compound & space group & case & theory & result \\
\hline
TiNiGa & P-62m & - & r2SCAN & mean density of states in a window of roughly ±0.2 eV centred on E_F 0.595 states/eV per atom \\
HfTiCo2W2 & Imm2 & - & PBEsol & mean density of states in a window of roughly ±0.2 eV centred on E_F 1.239 states/eV per atom; Voigt–Reuss–Hill shear modulus 80.81 GPa; Hill Young's modulus E_H 216.2 GPa; ν_H 0.338; longitudinal sound velocity v_l (polycrystalline) 4.991 km/s; transverse acoustic velocity v_T in polycrystalline form 2.472 km/s \\
Ta6NiPt3 & Amm2 & +0.75% biaxial strain in the (100) plane & PBEsol & mean density of states in a window of roughly ±0.2 eV centred on E_F 0.778 states/eV per atom; strain energy 2.299 meV/atom; mean biaxial stress (tension positive) 2.899 GPa \\
NbIr2Ga & I4/mmm & - & r2SCAN & mean density of states in a window of roughly ±0.2 eV centred on E_F 0.268 states/eV per atom; ⟨v_F⟩ 4.221 10⁵ m/s \\